Computed values

Compound & Symmetry & Theory & Electron band mass [m0] \\
\hline
monoclinic LaLuSi$_2$O$_7$ & C2 & DFT (LDA) & 0.54 \\